DFT results

Task: estimate the PET-OMat-S (machine-learned potential) result for Al₄CoFe₂Ni (space group No. 123).
Answer: energy of mixing from FeNiAl2 and FeCoAl2 in the Fm-3m structure -14.06 meV/atom